Simulation summary

[r2SCAN meta-GGA] GaCo2Fe8 (space group No. 12): average Fe Bader charge = 0.06 e, average Co Bader charge = -0.18 e, average Ga Bader charge = -0.14 e
[r2SCAN meta-GGA] Al4ZnRu3 (space group No. 123): average Ru Bader charge = -2.46 e, average Zn Bader charge = -0.42 e, average Al Bader charge = 1.95 e
[r²SCAN shifted to the HSE06 gap] GaCuCl4 (space group No. 33): na(589 nm) = 1.79, nb(589 nm) = 1.77, nc(589 nm) = 1.80
[r²SCAN+rVV10] C12H12N2O2S2 (space group P-1): electron occupation of the 2p subshell per nitrogen atom = 3.5, N 2p-band center vs. VBM (occupied states) = -4.51 eV, electron occupation of the 3p subshell per sulfur atom = 3.9, S 3p-band center vs. VBM (occupied states) = -3.47 eV
[r2SCAN meta-GGA] CaRhGe2 (space group Cmcm): reflectance at 450 nm = 40 %, reflectance at 550 nm = 40 %, reflectance at 633 nm = 48 %, reflectance at 650 nm = 50 %
[r2SCAN meta-GGA] RhCrZr2 (space group No. 123): calculated energy band gap = 0.00 eV
[r²SCAN+U] SnHfFe2O6 (space group No. 1): energy above hull (E_hull) = 35 meV per atom, ρ_calc = 7.20 g/cc, DFT+SOC formation energy = -2.299 eV per atom
[r²SCAN shifted to the HSE06 gap with spin–orbit coupling] IrGaS (space group No. 31): n∞ = 3.95, electronic dielectric constant = 15.6, refractive index at 589 nm = 4.58, static electronic birefringence = 0.368, birefringence value (Δn) at λ = 589 nm = 0.186, direct absorption onset at α = 1 μm⁻¹ = 1.31 eV